First-principles data

At the r2SCAN level, Sn3Ge3Se2S2Te2 (Cm, No. 8) shows an electron effective mass of 0.18 m_0.
According to SCAN+rVV10, Ta4WCr (P4/mmm) has a density of states within about 0.2 eV of the Fermi energy of 1.060 states/eV per atom.
According to TM, Sc4PSe3 (Pm-3m, No. 221) (+1% biaxial strain in the (111) plane) (remark: doubtful) has a density of states within about 0.2 eV of the Fermi energy of 0.477 states/eV per atom.
At the r2SCAN level, InGa2Sb3 (C2/m, No. 12) shows a theoretical density of 5.502 g/cc, a mean distance to the closest neighbouring atom of 2.630 Å, an a of 14.81 Å, a unit cell dimension b of 4.438 Å, a cell length c of 12.60 Å and a conventional unit-cell parameter β of 115.5 deg.
At the MACE-MPA-0 (machine-learned potential) level, ZrNbP2 (R3m, No. 160) shows a stiffness matrix element C44 of 99.01 GPa, a Hill-averaged Poisson ratio of 0.231, a longitudinal wave speed cL in a polycrystal of 5.850 km/s, a speed of sound (shear waves, polycrystal) of 3.461 km/s and a θD from elastic constants of 443.6 K.
According to HSE06, AlZr4InC2 (P-6m2) (remark: without LO-TO splitting) has a top zone-centre optical mode of 587 1/cm.
At the PBEsol+D3(BJ) level, MgIn2Te4 (P-42m) (remark: without LO-TO splitting) shows a top zone-centre optical mode of 286 1/cm.
According to PBEsol+U+SOC, VGaF6 (R-3, No. 148) has a maximum local spin moment of 1.885 Bohr magnetons and a maximum absolute local orbital moment of 0.046 Bohr magnetons.
At the PBEsol level, TaWPt6 (P-6m2, No. 187) shows a stiffness matrix element C33 of 484.3 GPa, a stiffness matrix element C44 of 91.17 GPa, a Hill-averaged Poisson ratio of 0.327, a longitudinal wave speed cL in a polycrystal of 4.682 km/s, a speed of sound (shear waves, polycrystal) of 2.374 km/s and a θD from elastic constants of 319.6 K.
According to PBEsol, CdZnHg2STe3 (Amm2) has a volume per atom of 30.2 Å^3/atom.
At the HISS level, SnPb3Se2Te2 (R3m) shows a calculated direct band gap of 0.784 eV.
According to WC, antifluorite Li2O (-0.5% uniaxial strain along [001]) has a calculated energy gap of 4.78 eV. Measurements on unstrained Li2O (Fm-3m) find a band gap of 8.0 eV (single crystal).